Simulation summary

| Compound | Space group | Functional | Result | measured |
|---|---|---|---|---|
| Ca2InAl | Fm-3m | r²SCAN | energy of formation -0.39 eV/atom | - |
| dichromium nitride (Cr2N) | Pbcn | r²SCAN | bulk modulus 157 GPa | Cr2N (P-31m): bulk modulus 275 GPa |
| WFe4Ir | F-43m | r²SCAN | permittivity at 633 nm (ε1) 2.8; permittivity at 633 nm (ε2) 40 | - |
| La4N2Se3 | C2/m | r2SCAN+rVV10 | electron density of states mass 0.94 m_e; effective density of conduction states at 300 K 2.3e+19 per cm³; distance to the next conduction band 1.22 eV; hole mass 1.6 m_e; hole density of states mass 3.9 m_e; effective density of valence states at 300 K 1.9e+20 per cm³ | - |
| CaIrP | Pmc21 | r²SCAN | electrons per atom (filled shells, Ir 5d) 8.2; band centre from the Fermi level (filled shells, Ir 5d) -2.88 eV; electrons per atom (filled shells, P 3p) 3.9; band centre from the Fermi level (filled shells, P 3p) -4.08 eV | - |
| cubic cesium tin(IV) bromide | - | r2SCAN+rVV10 | electron density of states mass 0.37 m_e; effective density of conduction states at 300 K 5.7e+18 per cm³; distance to the next conduction band 4.02 eV; hole mass 1.7 m_e; hole density of states mass 6.3 m_e; effective density of valence states at 300 K 4e+20 per cm³ | - |
| MnB2I8 | C2/m | HSE06 | calculated band gap 3.12 eV | - |
| Ti3Nb2Sn | Cmmm | r²SCAN | energy of formation -0.20 eV/atom | - |